Compound	Space group	Case	Theory	Work function Φ [eV]
trigonal Zr2Nb3Fe7	P-3m1, No. 164	(01-11) slab	GGA-PBEsol	3.43
orthorhombic MnCo2As	Cmcm, No. 63	(010) slab	r2SCAN meta-GGA	3.85
orthorhombic Zr3Co	Cmcm, No. 63	(041) slab, spin polarization neglected	GGA-PBEsol	3.55
tetragonal Ti2NbSn	P42/mmc, No. 131	(112) slab	r2SCAN meta-GGA	3.80
tetragonal WPt3	I4/mmm, No. 139	(213) slab	r2SCAN meta-GGA	5.22
rhombohedral Pb2SbF	R-3m, No. 166	(0001) slab	r2SCAN+rVV10	3.87
orthorhombic PdTiO4	Cmmm, No. 65	(100) slab	r2SCAN meta-GGA	7.11
NbVMn6	P4/mmm	(113) surface	r2SCAN meta-GGA	4.05
HoRuB2	Pnma	(011) surface	r2SCAN meta-GGA	2.50
orthorhombic LuReN3	Pnma, No. 62	(100) slab	r2SCAN meta-GGA	4.24
rhombohedral Ni4Pd	R-3m, No. 166	(01-15) slab	r2SCAN+rVV10	4.94
rhombohedral LiCoNi4Ga2	R-3m, No. 166	(0001) slab	GGA-PBEsol	3.11
Mn2Fe5	P-1	(1-22) surface	r2SCAN meta-GGA	4.57
FeNiAs	P4/nmm	(101) surface	r2SCAN meta-GGA	4.56
Fe2Al2Ge	I4/mmm	(105) surface	r2SCAN meta-GGA	4.53
Co3Zn	Fm-3m	(100) surface	r2SCAN meta-GGA	4.17
tetragonal Mn4Os2Zn2C	P4/mmm, No. 123	(112) slab	r2SCAN meta-GGA	4.79
tetragonal CoSe	-	(001) slab	r2SCAN+rVV10	4.78
PrCd3	Fm-3m	(311) surface	r2SCAN meta-GGA	3.48
orthorhombic MnCoB	Pmma, No. 51	(311) slab	r2SCAN meta-GGA	4.76
W2B	I4/mcm	(211) surface	GGA-PBEsol	4.88
L21 Co2FeAl	-	(331) slab	r2SCAN meta-GGA	4.49
orthorhombic CuNiO3	Cmmm, No. 65	(241) slab	r2SCAN meta-GGA	5.94
tetragonal LuCo4Ge2	P42/mnm, No. 136	(211) slab	r2SCAN meta-GGA	4.30